Calculated properties

formula	system	theory	remark	result
interstitial H near the interface of Al2O3 on Al0.25Ga0.75N(0001)	1.4 Å into the amorphous Al2O3 from interface 1, the Ga face, (0001), of Al0.25Ga0.75N against Al2O3, bonded to 1 H at charge +1, bonded to 1 Al + 1 Ga at charge -1	HISS	one site in one model; shallow levels aren't counted; the defect moves or rebonds away from this site; its depth differs with its charge	stable defect charge at E_F − E_V = 0, with E_V that of Al0.25Ga0.75N 1 e; favored charge state under n-type-limit conditions, E_F = E_C of Al0.25Ga0.75N -1 e
gaseous SiCpF⁻	doublet, rearranged, anion of: (cyclopentadienyl)fluorosilicon	ωB97X-D3(BJ)	the ion is at best metastable	Hirshfeld atomic charge of Si -0.18 e; Hirshfeld atomic charge of F -0.29 e; Hirshfeld spin population on the Si atom 0.79; Hirshfeld spin population on the F atom 0.06
reaction Ru(dmbd)* → Ru* + dmbd* on Ru(0001)	dmbd: 2,3-dimethylbutadiene	RPBE//rev-vdW-DF2	DFT didn't follow the whole path	activation barrier relative to the adsorbed reactant 1.56 eV
gas-phase ion-pair formation e⁻ + W(vinyl)F5 → WF5⁻ + C2H3⁺ + e⁻	-	PBE0-D3(BJ)//ωB97X-D3(BJ)	not checked against measurements	thermodynamic threshold (T = 0 K) 8.84 eV